According to r²SCAN, AlCr4Hf (space group F-43m) has an interband ε2 (0.5 eV) of 72, an interband ε2 (0.75 eV) of 49, an interband ε2 (1 eV) of 34, an interband ε2 (1.25 eV) of 31, an interband ε2 (1.5 eV) of 26 and an interband ε2 (2 eV) of 24. At the r²SCAN level, CuGaOSc4 (space group Cmcm) shows an interband ε2 (0.5 eV) of 13, an interband ε2 (0.75 eV) of 25, an interband ε2 (1 eV) of 36, an interband ε2 (1.25 eV) of 34, an interband ε2 (1.5 eV) of 26 and an interband ε2 (2 eV) of 20. According to r²SCAN, HTl2Zr6 (space group Fm-3m) has an interband ε2 (0.5 eV) of 72, an interband ε2 (0.75 eV) of 61, an interband ε2 (1 eV) of 47, an interband ε2 (1.25 eV) of 37, an interband ε2 (1.5 eV) of 30 and an interband ε2 (2 eV) of 20. According to r²SCAN, Au4Y3Zn2 (space group Amm2) has an interband ε2 (3 eV) of 9.0 and an interband ε2 (5 eV) of 7.0. At the r²SCAN level, Ta3W (space group Immm) shows an interband ε2 (3 eV) of 17 and an interband ε2 (5 eV) of 16. According to r²SCAN, Au3La4Pt (space group Pmm2) has an interband ε2 (3 eV) of 7.4 and an interband ε2 (5 eV) of 6.5. At the r²SCAN level, IrNiZr4 (space group I422) shows an interband ε2 (3 eV) of 14 and an interband ε2 (5 eV) of 9.8. At the r2SCAN+rVV10 level, BaLaS2 (space group R-3m) shows an interband ε2 (0.5 eV) of 3.7, an interband ε2 (0.75 eV) of 1.8, an interband ε2 (1 eV) of 0.81, an interband ε2 (1.25 eV) of 0.45, an interband ε2 (1.5 eV) of 0.54 and an interband ε2 (2 eV) of 1.8. According to r²SCAN, NiSiY (space group P-6m2) has an interband ε2 (0.5 eV) of 22, an interband ε2 (0.75 eV) of 39, an interband ε2 (1 eV) of 31, an interband ε2 (1.25 eV) of 19, an interband ε2 (1.5 eV) of 17 and an interband ε2 (2 eV) of 11. At the r²SCAN level, AlLaNiPt (space group R3m) shows an interband ε2 (0.5 eV) of 70, an interband ε2 (0.75 eV) of 27, an interband ε2 (1 eV) of 22, an interband ε2 (1.25 eV) of 24, an interband ε2 (1.5 eV) of 24 and an interband ε2 (2 eV) of 18. At the r²SCAN level, Ba2Mg (space group P4/mmm) shows an interband ε2 (3 eV) of 5.7 and an interband ε2 (5 eV) of 1.8. At the r²SCAN level, CaCu2Ga2La (space group P-3m1) shows an interband ε2 (0.5 eV) of 60, an interband ε2 (0.75 eV) of 39, an interband ε2 (1 eV) of 26, an interband ε2 (1.25 eV) of 24, an interband ε2 (1.5 eV) of 19 and an interband ε2 (2 eV) of 9.0. At the r²SCAN level, Sr2Ag3AuSn4 (space group P-4m2) shows an interband ε2 (0.5 eV) of 57, an interband ε2 (0.75 eV) of 35, an interband ε2 (1 eV) of 31, an interband ε2 (1.25 eV) of 18, an interband ε2 (1.5 eV) of 9.3 and an interband ε2 (2 eV) of 7.5. At the r²SCAN level, ScZrRuGa (space group P4mm) shows an interband ε2 (3 eV) of 17 and an interband ε2 (5 eV) of 13. At the r²SCAN level, SrMgGa3 (space group Cmcm) shows an interband ε2 (0.5 eV) of 43, an interband ε2 (0.75 eV) of 23, an interband ε2 (1 eV) of 18, an interband ε2 (1.25 eV) of 14, an interband ε2 (1.5 eV) of 16 and an interband ε2 (2 eV) of 17. At the r²SCAN level, Al2MoTi2 (space group C2/m) shows an interband ε2 (3 eV) of 20 and an interband ε2 (5 eV) of 9.7. At the r²SCAN level, Ir2Sn2Sr (space group P4/nmm) shows an interband ε2 (3 eV) of 8.2 and an interband ε2 (5 eV) of 5.8. At the r²SCAN level, Ga2La2Pd3Pt (space group P3m1) shows an interband ε2 (3 eV) of 10 and an interband ε2 (5 eV) of 7.8. According to r²SCAN, Cu2MnNi (space group P4/mmm) has an interband ε2 (0.5 eV) of 13, an interband ε2 (0.75 eV) of 13, an interband ε2 (1 eV) of 27, an interband ε2 (1.25 eV) of 41, an interband ε2 (1.5 eV) of 34 and an interband ε2 (2 eV) of 20. At the r²SCAN level, Ag2Ba3Zn (space group P4/mmm) shows an interband ε2 (3 eV) of 6.1 and an interband ε2 (5 eV) of 3.9. At the r²SCAN level, Ir2S2Sc7 (space group Imm2) shows an interband ε2 (3 eV) of 9.6 and an interband ε2 (5 eV) of 8.5. According to r²SCAN, Mg3Y2 (space group P4/mmm) has an interband ε2 (0.5 eV) of 80, an interband ε2 (0.75 eV) of 50, an interband ε2 (1 eV) of 37, an interband ε2 (1.25 eV) of 29, an interband ε2 (1.5 eV) of 25 and an interband ε2 (2 eV) of 16. At the r²SCAN level, GaNb6Ta (space group Pm-3) shows an interband ε2 (0.5 eV) of 168, an interband ε2 (0.75 eV) of 102, an interband ε2 (1 eV) of 65, an interband ε2 (1.25 eV) of 49, an interband ε2 (1.5 eV) of 41 and an interband ε2 (2 eV) of 28. According to r²SCAN, Co2Sc (space group P6_3/mmc) has an interband ε2 (3 eV) of 15 and an interband ε2 (5 eV) of 8.5.